Calculated properties

Compound & Symmetry & Theory & Result \\
\hline
Fe$_{3}$ZnC & R$\bar{3}$m & r²SCAN & r.m.s. amplitude of thermal vibration of Fe along the c-axis at T = 298 K 0.070 angstrom; Fe RMS displacement ⊥ c at 298 K 0.071 angstrom; r.m.s. amplitude of thermal vibration of Zn along the c-axis at T = 298 K 0.091 angstrom; Zn RMS displacement ⊥ c at 298 K 0.075 angstrom; r.m.s. amplitude of thermal vibration of C along the c-axis at T = 298 K 0.062 angstrom; C RMS displacement ⊥ c at 298 K 0.064 angstrom \\
ZrSnO$_{4}$ & Cmmm & r²SCAN & root mean square displacement (RMSD) of O along the crystallographic a axis at 298 K 0.079 angstrom; r.m.s. amplitude of vibration of oxygen parallel to the b axis at 298 K 0.079 angstrom; r.m.s. amplitude of thermal vibration of O along the c-axis at T = 298 K 0.066 angstrom \\